DFT results

[r2SCAN+rVV10] cubic Ir(111)/cubic LaSb(100): interface separation energy = 2.71 J m-2, d_min (film–substrate) = 2.66 Å, contact potential = 1.72 eV
[r2SCAN with HSE06 band edges] C49-TiSi2 on In2AsP(001) (remark: this method failed a lab check: a barrier's change between two contacts on one III–V crystal; this method failed a lab check: a barrier's change between two nitrides or other such compounds on Si or Ge): n-type Schottky barrier = -0.0246 eV, p-type Schottky barrier = 0.775 eV
[r2SCAN+rVV10 with HSE06 band edges] ML WS2 on a VSe2 electrode (remark: this method failed a lab check: a barrier's change between two contacts, against spectra): n-type Schottky barrier = 1.31 eV, p-type Schottky barrier = 0.755 eV
[r2SCAN+rVV10] Hf3CN in R3m: atomic volume = 14.3 Å³ per atom
[r2SCAN+rVV10] orthorhombic Pd7Se4(100)/cubic ZnS(100) (remark: this method failed a lab check: work of separation): interface separation energy = 1.24 J m-2
[r2SCAN+rVV10] cubic TiN(100)/cubic SrHg(100): interface separation energy = 0.959 J m-2, d_min (film–substrate) = 2.50 Å, contact potential = -1.09 eV
[r2SCAN+rVV10 with HSE06 band edges] cubic V3Sn(110) deposited on cubic In2O3(110) (remark: this method failed a lab check: a barrier's change between two metals on one substrate): n-type Schottky barrier = -0.586 eV, p-type Schottky barrier = 3.19 eV
[r2SCAN+rVV10] cubic TaC(100)/cubic TmIn3(100): interface separation energy = 2.34 J m-2, d_min (film–substrate) = 2.43 Å, contact potential = 0.0615 eV